First-principles data

Formula  System  Method  Principal ⁷Li hyperfine value (smallest in size) [MHz]  Principal ⁷Li hyperfine value (middle in size) [MHz]  Principal ⁷Li hyperfine value (largest in size) [MHz]
monoclinic HfO₂  complex of titanium replacing hafnium and the lithium interstitial, charge -1, spin 1, about C1 symmetry, nucleus: Li with 5 O at 1.88 to 2.14 Å, 1 Ti at 2.31 Å and 1 Hf at 2.67 Å, part of the defect, 2.31 Å from the atom with the most spin  HSE06  6.52  6.58  14.6